We ran PBE0-D3(BJ)//ωB97X-D3(BJ) on the gas-phase dissociative ionization e⁻ + SnH(vinyl) → Sn(vinyl) + H⁺ + 2 e⁻ (remark: not checked against measurements) and found that its reaction threshold energy from thermochemistry at 0 K is 16.15 eV.

When the H_i-F_i associate in InGaZnO4 (P2/m) (Ga and Zn ordered in rows, charge +1, spin 1/2, about C1 symmetry, nucleus: O with 1 Ga at 1.91 Å and 2 Zn at 2.01 to 2.02 Å, with the most spin) is calculated with PBEsol on HSE06 geometries (remark: a lower, rearranged state exists), the isotropic ¹⁷O hyperfine constant A_iso is -31.9 MHz, the ¹⁷O dipolar hyperfine coupling T (A∥ = a_iso + 2T) is -73.5 MHz, the CQ(¹⁷O) is -5.58 MHz and the ∫(ρ↑ − ρ↓) dV over the atom's Voronoi cell is 0.466 electrons.